DFT results

Crystal  Symmetry  Case  Functional  Remark  Result  measured
AgTmSe₂  R-3m  at the lattice parameters of NaTmSe₂  HSE06  -  largest single-site spin moment (m_max) 1.959 μB  -
CrBiO₃  Pm-3m  -  LDA  not the ground state  magnetic moment per atom 0.58 μB per atom  CrBiO3 (C2/c): saturation moment per atom = 0.01 μB (in a saturating field, approximate weak net moment of antiferromagnet, below 120 K)
HgZnSn₂Sb₄  Ama2  -  PBEsol  -  atomic volume 32.8 A^3/atom  -
YTaIr₂Sb₂  Pmn2₁  -  PET-MAD-S 1.6 (machine-learned potential)  -  arithmetic mean of the Voigt and Reuss shear moduli 55.45 GPa; E_Hill 144.8 GPa; νH 0.305; vL (polycrystal) 4.152 km s⁻¹; speed of sound (shear waves, polycrystal) 2.198 km s⁻¹; Debye temperature from elastic constants 262.4 K  -
Fe3Pt8  C2/m  -  r2SCAN  -  magnetic moment per atom 1.14 μB per atom  -
Cd₅HgS₃Se₃  P3m1  -  PBEsol+D3(BJ)  doubtful: the gap is so narrow that the bands may be inverted  electron effective mass 0.05 m₀  -
Ti₂Ta₂Nb₂C₃  C2/m  -  optB88-vdW  doubtful: it includes the strain energy of another functional's geometry  E_form -0.65 eV/atom  -
gamma′-AlCo₃  -  ε_biax = -1.5% in the (001) plane  SCAN  -  atomic volume 11.4 A^3/atom  -